Calculated properties

Task: estimate the GGA-PBE result for ordered SrTe₀.₅S₀.₅ [P4/mmm, No. 123] (remark: doubtful: it includes the strain energy of another functional's geometry).
Answer: energy of mixing from SrTe and SrS in the Fm-3m structure 98.98 meV/atom